Computed values

Within r2SCAN, Sc6Ni16Ge7 in Fm-3m is found to have an rms Fermi velocity of 2.53 10⁵ m/s, an a-axis plasma energy ħω_p of 2.84 eV, a b-axis plasma frequency of 2.84 eV and a ħω_p,c of 2.84 eV.
Within r2SCAN, Sc2Rh3Ga in R-3m is found to have an rms Fermi velocity of 4.62 10⁵ m/s, an a-axis plasma energy ħω_p of 3.07 eV, a b-axis plasma frequency of 3.07 eV and a ħω_p,c of 5.37 eV.
Within r2SCAN, Ca2 Rh3 Si1 in R-3m, rhombohedral is found to have an rms Fermi velocity of 5.42 10⁵ m/s, an a-axis plasma energy ħω_p of 3.82 eV, a b-axis plasma frequency of 3.82 eV and a ħω_p,c of 5.22 eV.
Within r2SCAN, Ca1 Ge2 Ni2 in I4/mmm, tetragonal is found to have an rms Fermi velocity of 5.42 10⁵ m/s, an a-axis plasma energy ħω_p of 5.27 eV, a b-axis plasma frequency of 5.27 eV and a ħω_p,c of 5.27 eV.
Within r2SCAN, Al3 Co7 in C2/m, monoclinic is found to have an rms Fermi velocity of 5.06 10⁵ m/s, an a-axis plasma energy ħω_p of 5.22 eV, a b-axis plasma frequency of 5.92 eV and a ħω_p,c of 5.12 eV.
Cu2 Si1 in Fm-3m, cubic was studied in r2SCAN, where its rms Fermi velocity equals 11.19 10⁵ m/s, its a-axis plasma energy ħω_p equals 9.23 eV, its b-axis plasma frequency equals 9.23 eV and its ħω_p,c equals 9.23 eV.
Within r2SCAN, Al1 Ni1 Y1 in P-62m, hexagonal is found to have an rms Fermi velocity of 3.79 10⁵ m/s, an a-axis plasma energy ħω_p of 3.30 eV, a b-axis plasma frequency of 3.30 eV and a ħω_p,c of 5.16 eV.
Within r2SCAN, Co3 Mn1 Si4 in R3, rhombohedral is found to have an rms Fermi velocity of 1.74 10⁵ m/s, an a-axis plasma energy ħω_p of 0.34 eV, a b-axis plasma frequency of 0.34 eV and a ħω_p,c of 0.88 eV.
Gd2 Lu1 Ni9 in R3m, rhombohedral was studied in r2SCAN, where its rms Fermi velocity equals 2.15 10⁵ m/s, its a-axis plasma energy ħω_p equals 2.50 eV, its b-axis plasma frequency equals 2.50 eV and its ħω_p,c equals 2.24 eV.
Within r2SCAN, NiBe in Pm-3m is found to have an rms Fermi velocity of 4.91 10⁵ m/s, an a-axis plasma energy ħω_p of 6.59 eV, a b-axis plasma frequency of 6.59 eV and a ħω_p,c of 6.59 eV.
Al2 Cu3 La1 in Cmmm, orthorhombic was studied in r2SCAN, where its rms Fermi velocity equals 6.24 10⁵ m/s, its a-axis plasma energy ħω_p equals 5.41 eV, its b-axis plasma frequency equals 4.60 eV and its ħω_p,c equals 4.83 eV.
Al5 Hf2 Mg1 in Pbam, orthorhombic was studied in r2SCAN, where its rms Fermi velocity equals 7.24 10⁵ m/s, its a-axis plasma energy ħω_p equals 5.29 eV, its b-axis plasma frequency equals 4.79 eV and its ħω_p,c equals 5.01 eV.